Simulation summary

Within r²SCAN+rVV10, NH₂ on α-cristobalite SiO₂ (101) with 4.9 OCH₃ per square nanometre (molecularly adsorbed at 0.61 per nm²) (remark: not checked against measurements; at best metastable, as a reacted form is lower in r2SCAN+rVV10) is found to have an adsorption energy (negative if bound) of -0.33 eV.
Within HSE06 on r²SCAN geometries, an H atom (neighbours Ga at 1.54 Å (which has 3 O), Ga at 2.02 Å (5 O); nearest O at 2.32 and 2.46 Å) at an O vacancy holding one H (charge 0; as H on metal; the missing O was bonded to 3 Ga; nearest metals Ga at 1.9 Å, Ga at 1.9 Å, Ga at 2.5 Å, Ga at 3.3 Å and Ga at 3.5 Å) in amorphous In-Ga oxide (In:Ga = 1:5) (remark: a learned potential made the glass; this form is never the stable one in HSE06) is found to have a s-projected atomic spin population (PAW sphere) of 0.001 electrons.
Within harmonic transition-state theory on rev-vdW-DF2, the reaction Ir(CH2CHCH2)3* → Ir(CH2CHCH2)2(CH2CCH2)* + H* on Ir(111) precovered with 1.9 CH2CHCH2 per nm² (1.61 nm² cell) (remark: this method missed its lab check on clean surfaces' barriers; may be too fast, as any rise to the separated fragments isn't counted) is found to have a log10 of the forward rate constant in s⁻¹ at 200 °C of 9.1, a log10 of the forward rate constant in s⁻¹ at 300 °C of 9.7 and a log10 of the forward rate constant in s⁻¹ at 400 °C of 10.1.
A boron–vacancy defect pair (B(Si)–V(N)) in β-Si₃N₄ (N site with 3 Si ligands, mean bond length 1.73 Å, net spin moment 1 μB when the charge is -1 and 0 μB when it is -2) was studied in DD-r²SCAN (remark: one charge is never the lowest (negative U); the pair isn't bound at some charges; one vibration describes it poorly; such barriers missed their lab check, and real ones can be far lower), where its E_b,n (classical, CC diagram, q = -1 before capture) equals 0.04 eV, its ΔE_b for e⁻ capture (Marcus), initial charge state -1 equals 0.01 eV and its Marcus barrier for hole capture in charge state -2 equals 1.28 eV.
Within r²SCAN+rVV10, the 8-formula-unit perovskite CaTiO₃ cell containing 2 In in place of Ti and 1 vacant O site (lowest-energy configuration found, zero stress, space group P1, pseudocubic axes with a ≤ b ≤ c) (remark: this method missed its lab check; the cell is polar, so this may be a frozen ferroelectric's response) is found to have an a-axis soft-mode frequency of 98 cm^-1, a soft TO mode frequency for E ∥ b of 95 cm^-1, a soft-mode frequency along the c axis of 80 cm^-1, an a-axis soft-mode contribution normalized to the a-axis ionic dielectric constant of 0.19, a fraction of the b-axis ionic permittivity due to the soft mode of 0.15 and a soft-mode fraction of the ionic dielectric constant along c of 0.14.
Within r²SCAN+rVV10 on r²SCAN geometries, (100) cleavage through a layer of substitutional Ca on Cu sites in Cu in Fm3̄m, no. 225 (1 Ca per 4 primitive in-plane unit cells (planar density 3.92 × 10¹⁴ cm⁻²), electrically neutral cell, fracture plane between layers initially 1.79 Å apart) (remark: not checked against measurements) is found to have a rigid ΔW_sep per Ca atom (doped minus pure crystal) of -1.15 eV, a σ_max of the rigid traction–separation curve (estimated at the r²SCAN peak position) of 19.6 GPa and an estimated change in peak cohesive stress (σ_max − σ_max,pure)/σ_max,pure at the r2SCAN peak-traction opening of -22.4 %.
Within HSE06 ΔSCF on r²SCAN+rVV10 geometries, an O atom (in a molecule with no bond to the surface; bonded to C; accepting 2 H bonds from O) of intact adsorbed acetone on Si(100)(2×1) with 0.5 ML OH and 0.5 ML H paired on each dimer, with OH confined to one side of the row (coverage 0.85 × 10¹⁴ cm⁻²) (remark: the surface is metastable, as it has a lower form; at best metastable, as a reacted form is lower; less sure, as electrons probably drifted into a level that the hole pulls down; a charge-transfer final state, so the main line may lie higher) is found to have a binding energy E_b of the oxygen 1s level with respect to the vacuum level of the surface without adsorbates (calibrated to one measured line) of 537.33 eV.
A zinc–zinc defect pair (Zn(Ga)–Zn(Ga)) in α-GaN (charge -1, spin 1/2, about Cs symmetry, nucleus: Ga with 4 N at 1.93 to 1.96 Å, 4.91 Å from the atom with the most spin, mean of 2 alike) was studied in r²SCAN on HSE06 geometries (remark: the isotropic part lacks core polarization; in a test radical the isotropic part was over 25% off the all-electron value), where its isotropic hf interaction constant a of ⁶⁹Ga equals -18.2 MHz and its ⁶⁹Ga anisotropic hyperfine parameter b (A∥ = a + 2b) equals 2.65 MHz.
Within LAK on r²SCAN geometries, a Zn atom (bonded to 5 O; 3.17 Å from the defect) at an O vacancy (charge 0; the missing O was bonded to 1 In and 2 Ga; nearest metals Ga at 1.6 Å, Ga at 1.8 Å, In at 2.5 Å, Ga at 3.0 Å and Zn at 3.2 Å) in non-crystalline In–Ga–Zn oxide with [In]:[Ga]:[Zn] = 1:3:2 (remark: such values missed their lab check; a learned potential made the glass) is found to have an electric quadrupole interaction constant C_Q(⁶⁷Zn) of 21.1 MHz.
Within rev-vdW-DF2, an ordered monolayer of the sulfonic acid C6H6O3S (R-SO3H → RSO3* + H*, R = phenyl, H* on a surface anion) on adsorbate-free monoclinic HfO₂(001) surface (grafting density 3.79 molecules/nm², 2 per simulation cell) is found to have an average number of bonds anchoring the adsorbate to the surface of 3 per molecule and an average O(molecule)–Hf(surface) bond distance of 2.37 Å.
cubic (zinc blende) Al₀.₇₅Sc₀.₂₅N with 8.33% cation substitution by Ti and 8.33% anion substitution by C (relaxed lattice parameters and positions (zero stress), one Al₃₂Sc₁₂Ti₄C₄N₄₄ SQS, no configurational averaging) was studied in r²SCAN+rVV10 (remark: not checked against measurements), where its ΔE vs. wurtzite (B4) equals 119.6 meV per formula unit.
a short-circuited W(111)/wurtzite Al₀.₈₆B₀.₁₄N(0001)/W(111) capacitor (8 cation planes thick, ordered alloy with zigzag chains of the rarer cation, bcc W strained to fit the film, abrupt single-domain model, planes counted from the interface that the polarization points away from) was studied in r²SCAN+rVV10 (remark: not checked against measurements), where its cation ⟨q_Bader⟩ in cation layer 7 equals 2.36 e and its cation ⟨q_Bader⟩ in cation layer 8 equals 2.11 e.
The band of the symmetric stretch of H bonded to Mo and Si (mixed with the antisymmetric stretch of H bonded to Mo and Si; one mode per cell) at the reacting site after the step SiH2Cl* → SiH2* + Cl* (earlier: SiH2Cl2 dissociates at its bond to Cl) on adsorbate-free Mo(110) (cell area 1.1 nm²) was studied in r²SCAN+rVV10 (remark: such values missed their lab check in r2SCAN+rVV10; the product may have lower forms), where its harmonic vibrational wavenumber ν̃ equals 1578 cm^-1 and its harmonic wavenumber after deuteration (H → D) equals 1121 cm^-1.
An yttrium–hydrogen defect pair (Y(Hf)–Hᵢ) in ordered Hf₀.₅Zr₀.₅O₂ in Pc, no. 7 (ordered alloy, lowest-energy configuration for each charge state) was studied in HSE06 hybrid DFT (remark: not checked against measurements), where its lowest principal value of the force dipole tensor at defect charge q = 0 (positive when it dilates the crystal) equals 7.6 eV, its P_2 (q = 0), elastic dipole tensor eigenvalue with P_1 ≤ P_2 ≤ P_3 (positive for expansion) equals 11.5 eV and its maximum eigenvalue of the elastic dipole tensor P_ij for q = 0 (positive = expansive) equals 13.3 eV.
A zirconium dopant on a silicon site (Zr(Si)) in Mo₃Si in Pm3̄n, no. 223 was studied in PBEsol on r²SCAN geometries (remark: not checked against measurements), where its defect formation energy of dissolved Zr, chemical potentials fixed by bulk Zr and bulk Si equals 2.78 eV.
Within LAK with a full core hole on r²SCAN geometries, an O atom (neighbours Zn at 2.00 Å (which has 4 O), In at 2.09 Å (5 O), In at 2.10 Å (5 O), Zn at 2.14 Å (5 O)) in non-crystalline In–Ga–Zn oxide with [In]:[Ga]:[Zn] = 2:1:3 (no defects, quench #7, broadening = 1 eV, energy calibrated to expt. ZnO peak) (remark: such values missed their lab check; a learned potential made the glass) is found to have a photon energy at which the O K-edge absorption cross section first reaches 0.25 Mb of 531.59 eV, a center of gravity of the O K-edge absorption from 528 to 548 eV of 538.36 eV, a location of the 1st of 3 maxima in the O K-edge absorption cross-section of 533.7 eV, an energy of the 2nd of 3 maxima in the oxygen K-edge X-ray absorption spectrum of 537.8 eV and an O K-edge XANES peak position (peak 3 of 3) of 542.3 eV.
Pt on Mo's site in 3R-MoS2 in R3m was studied in r²SCAN+rVV10 (remark: this charge state isn't settled), where its Bader charge of the Pt atom in charge state 0 equals 0.24 e.
Within HSE06 hybrid DFT, a fluorine–vacancy defect pair (F(O)–V(Sc)) in C-type Sc₂O₃ (global-minimum configuration found for each charge state) (remark: not checked against measurements) is found to have a relaxation volume in charge state -2 with the Fermi level at the valence band maximum of 7.9 Å^3, a ΔV_rel (q = -2, E_F = E_C) of 5.3 Å^3, a (dE_f/dε_∥)_min over orientations, (001) biaxial strain, tension positive, q = -2, E_F = E_VBM of -118 meV/%, a maximum dE_f/dε over defect orientations for biaxial tensile strain in the (001) plane, q = -2, E_F at the VBM of -84 meV/%, a lowest slope of formation energy vs. tensile strain among defect orientations, uniaxial stress along [110], charge -2, Fermi level at the valence band maximum of -70 meV/% and a formation energy change per unit tensile strain under [110] uniaxial stress, highest value over orientations, q = -2, E_F at the valence band maximum of 4 meV/%.
phosphorus-doped 2H-WSe₂ (P63/mmc) at a doping level of 6.7×10²⁰ atoms/cm³ (2.08% Se-site substitution) (periodically doped bulk layered solid, neutral dopants, cell held at the pristine r2SCAN+rVV10 size and shape, no spin-orbit interaction) was studied in TASK on r²SCAN+rVV10 geometries (remark: not checked against measurements), where its free holes per dopant equals 1.
Within LAK on r²SCAN geometries, an In atom (bonded to 5 O; 3.07 Å from the defect) at an O vacancy holding two H (charge +2; as one H on metal and a hydroxyl; the missing O was bonded to 3 In; nearest metals In at 1.9 Å, In at 2.2 Å, In at 2.7 Å, In at 3.1 Å and In at 3.3 Å) in amorphous ternary oxide containing indium and zinc in a mole ratio of 5 to 1 (remark: such values missed their lab check, which had only other elements; a learned potential made the glass; the sign means little, as η is near 1) is found to have a ¹¹⁵In nuclear quadrupole coupling constant (C_Q) of -214 MHz.
Within r2SCAN meta-GGA, a normal Si–Si bond plus 2 extra H atoms near the interface of SiO₂ with Si₀.₇₅Ge₀.₂₅(001) pseudomorphically strained to Si (in the Si₀.₇₅Ge₀.₂₅, 1.6 Å away from interface 1) (remark: one site in one model; includes a wider rearrangement of the stack; its depth differs with its charge; not checked against measurements) is found to have an energy change upon passivation, with atoms supplied by or released as H₂ molecules and the Fermi energy at the center of the Si₀.₇₅Ge₀.₂₅ bandgap (negative when exothermic) of 0.19 eV.
An In atom (bonded to 2 C, and to F of the surface) of intact adsorbed InMe3 on AlN(0001) surface with three F atoms per four surface Al atoms (coverage 1.00 × 10¹⁴ cm⁻²) was studied in r²SCAN ΔSCF on r²SCAN+rVV10 geometries (remark: not checked against measurements; the slab has an unscreened polarization field; partly dissociated, with a bond stretched by over 18%; at best metastable, as a reacted form is lower; a bond of the surface opens), where its In 3d5/2 core-level shift vs. In bonded to 3 C in gas-phase TMIn equals 1.73 eV, its initial-state component of the In 3d5/2 CLS relative to In bonded to 3 C in gaseous TMIn equals 2.78 eV and its final-state (screening) contribution to the In 3d5/2 core-level shift relative to In bonded to 3 C in gaseous InMe3 equals -1.05 eV.
An O atom (bonded to 1 Ga and 3 Zn; 3.62 Å from the defect) at an O vacancy with one H 2.3 Å away (charge -1; as H on metal; the missing O was bonded to 2 Ga and 1 Zn; the metals nearest to the vacant site are Ga at 1.6 Å, Ga at 1.8 Å, Zn at 2.5 Å, Zn at 2.9 Å and Zn at 3.3 Å) in amorphous ternary oxide containing gallium and zinc in a mole ratio of 1 to 5 was studied in r2SCAN meta-GGA (remark: not checked against measurements; a learned potential made the glass; metals trap two of the electrons, and in HSE06 such forms are almost never as stable as charge +1; without the cell's charged background, about 0.2 eV higher per unit of positive charge; with the core hole its sign may differ), where its initial-state O 1s core-level binding energy shift relative to the O average in the defect-free film equals 0.31 eV and its initial-state O 1s core-level binding energy shift relative to the same atom in the defect-free structure equals 0.09 eV.
aqueous Si-N bond rupture in Si(NH₂)₂(OH)-NHSiH₃ (cluster model of Si3N4) through O-attack by NH₂OH (3 additional explicit water molecules, 1 M etchant, associative mechanism, second alternative to the lowest pathway found) was studied in PBE0-D3(BJ)/SMD//B3LYP-D4 (remark: this method missed its lab check; rough, as a constrained structure stands in for a saddle; ωB97M-V's Si-N barriers are far below those from measured etch rates), where its Gibbs free energy of activation ΔG‡ at 25 °C for the greatest climb from the reactants or any previously reached minimum equals 68.4 kJ mol⁻¹.